Compound; Symmetry; Theory; Result
SrNi2Cu; R3m; r2SCAN; enthalpy of formation -0.03 eV/atom
Rb2IrH7; C2/c; r2SCAN; "energy above hull (E_hull) 8 meV per atom; energy of cohesion 2.86 eV/atom; D_calc 4.06 g/cm^3; ΔHf (incl. SOC) -0.364 eV/atom"
Mg5AgAu2; Pbam; r2SCAN; "Ag 4d orbital occupancy per atom 9.9; occupied Ag 4d band center relative to the Fermi level -5.58 eV; Au 5d orbital occupancy per atom 9.8; occupied Au 5d band center relative to the Fermi level -5.02 eV"
Fr2Pa2S5; Cmce; r²SCAN+rVV10; "mean Fr Bader volume 39.2 Å^3; mean Pa Bader volume 19.2 Å^3; mean S Bader volume 27.1 Å^3"
alpha-SnF2; C2/c; r2SCAN; "effective electron mass at 5° to the c direction 0.66 m0; electron mass in a direction 5° away from the perpendicular to the b–c plane 0.91 m0; effective mass of electrons along the crystallographic b axis 1.7 m0"
MgMnSi; P4/nmm; r2SCAN; mean atomic volume 16.7 Å^3/atom
Nb2V2W; Cmcm; r2SCAN; ρλ product along the least favorable axis 21.1 ×10⁻¹⁶ Ω m²
K4CeAc3S8; R-3m; r²SCAN+rVV10; "Ac 5f orbital occupancy per atom 0.4; barycentre of the filled part of the Ac 5f band referenced to the valence band edge Ev -2.81 eV; S 3p orbital occupancy per atom 4.8; barycentre of the filled part of the S 3p band referenced to the valence band edge Ev -2.78 eV"
K2PdF4; C2/m; r2SCAN; "second-order elastic constant C11 43.8 GPa; second-order elastic constant C12 15.8 GPa; second-order elastic constant C13 24.3 GPa; second-order elastic constant C22 74.1 GPa; second-order elastic constant C23 30.5 GPa; second-order elastic constant C33 44.9 GPa"
RbMg(SO4)2; P-3; r2SCAN; enthalpy of formation -1.83 eV/atom
Na2ZrGe2O7; P-1; r2SCAN; "effective electron mass at 18° to the ab-plane normal 0.46 m0; effective mass mn* for electrons 16° away from the a axis 0.50 m0; conduction-band effective mass at 19° to the b direction 0.55 m0"
LiVHP2O7; P-1; HSE06; maximum absolute site-projected moment within V spheres 2.27 μB
Zr3Bi; P4/mmm; r2SCAN; "Zr 4d orbital occupancy per atom 3.2; occupied Zr 4d band center relative to the Fermi level -1.51 eV; Bi 6s orbital occupancy per atom 1.6; occupied Bi 6s band center relative to the Fermi level -11.89 eV; Bi 6p orbital occupancy per atom 3.6; occupied Bi 6p band center relative to the Fermi level -3.81 eV"
Cs2Ce2CdS6; C2/m; r²SCAN+rVV10; mean atomic volume 31.2 Å^3/atom
LiY5S8; I-4; HSE06; "calculated smallest valence-to-conduction band separation at the same k-point 2.92 eV; calculated SOC-corrected band gap 2.88 eV"
Mg4Rh3Cu; I4/mmm; r2SCAN; bulk modulus K 114 GPa